Simulation summary

Compound	Symmetry	Case	Functional	Remark	Result
Co2ZnSi(110)	P4/mmm	3.8 Å slab	DFT-HSE06	-	calculated band gap 0.0 eV
Y2ScRh3	-	(010)-oriented film, around 14 Å thick, {110} surface in the parent cubic setting, substitutional Co on the outermost Rh sites	optB88-vdW	doubtful	D(E) averaged from about 0.2 eV below to about 0.2 eV above E_F 0.696 states/eV per atom